Calculated properties

Crystal	System	Functional	Remark	Electrostatic potential step (vacuum above minus below) [mV]
bilayer of HfSSe (Se-Hf-S from the bottom) on GaSe midway between AbbA BcA and AbbA CaB stacking	bottom-up stacking notation, uppercase anions, strained into a commensurate 1×1 cell	rev-vdW-DF2	not checked against measurements	4.5